Computed values

We ran RPBE ΔSCF on r2SCAN+rVV10 geometries on a surface Ti atom (bonded to 5 N, and to C of the adsorbate; 0.2 Å above the adsorbate-free surface's top heavy atom) beside the adsorbed product of the step AlMe2Cl → AlMeCl* + Me* on clean TiN(100) slab (coverage = 0.86/nm2) (remark: its lab check passed, but had no case like this; the program warned about the relaxation's electronic state; the product may have lower forms) and found that its Ti 2p3/2 binding energy shift relative to the substrate peak is 0.32 eV.

We ran r2SCAN ΔSCF on r2SCAN+rVV10 geometries on a surface Ti atom (bonded to 8 Si, and to O of the adsorbate; 0.1 Å above the adsorbate-free surface's top heavy atom) beside reacted W(CO)6 (split into C6O5W (on Si and Ti) and O (on Si and Ti)) on bare C54-TiSi2(001) (coverage 0.64 per nm²) (remark: its lab check passed, but had no case like this; the thin slab distorts; the surface is metastable, as it has a lower form; other products may be lower) and found that its Ti 2p3/2 binding energy shift relative to the substrate peak is 0.60 eV, its Ti 2p3/2 BE shift from the substrate line (initial-state part only) is 0.95 eV and its final-state component of the Ti 2p3/2 CLS (referenced to the substrate line) is -0.35 eV.